Simulation summary

LaAc3Ni (Pm-3m, no. 221) / r2SCAN / ΔH_f: 0.0 eV per atom
NbNi6Te2 (I4mm) / r2SCAN, from the optical spectrum / ħω_p (Drude): 3.02 eV
Tm3ScTe6 (C2/m) / r2SCAN / electronic part of the relative permittivity (ε_el): 9.38 / lowest optical phonon frequency: 51 cm^-1 / highest Γ-point phonon frequency including LO–TO splitting: 215 cm^-1 / largest principal refractive index: 3.10 / max. principal BEC of Sc: 6.67 e
ordered BiI0.5Cl0.5 (C2/m, no. 12), temperature: 600, bands: hse06, doping: 20 / Boltzmann transport in two models of scattering (r2SCAN's bands fitted to HSE06's, with spin-orbit coupling) / two-signed thermopower at 600 K: -2 μV/K
MgCoH2 (P4/mmm) / r2SCAN / net spin moment: 0.0 Bohr magnetons per atom
Cr3Ti2CN4 (R-3m, no. 166) / PET-OMat / temperature derivative of pressure at constant volume and 300 K from a machine-learned interatomic potential: 2.15 MPa/K
stumpflite (PtSb) / r2SCAN / r2SCAN resistivity of a square wire of width 8 nm at 300 K: 32.3 μΩ cm
2H-molybdenum(IV) telluride (P63/mmc, no. 194) / r2SCAN / mass per unit volume: 7.20 g/cm3 / energy relative to the most stable decomposition products: -68 meV per atom / crystal binding energy relative to isolated atoms: 3.69 eV per atom; vs measured: density 7.8 g/cm³ (2H (α)), cohesive energy 4.05 eV per atom (heats of formation)
AuRhS2 (R-3m, no. 166) / r2SCAN, of the electrons alone, at long wavelengths / optical refractive index: 3.520 / optical birefringence: 0.217
InAl(BO3)2 (R-3, no. 148) / HSE06 / average volume per atom: 9 Å^3/atom
CsRb2I6Br (Cm, no. 8) / r2SCAN+rVV10 / mass per unit volume: 4.34 g/cm3 / crystal binding energy relative to isolated atoms: 2.34 eV per atom
NaNbOF4 (C2) / r2SCAN+rVV10 / mass per unit volume: 3.39 g/cm3 / energy relative to the most stable decomposition products: -2 meV per atom / crystal binding energy relative to isolated atoms: 5.31 eV per atom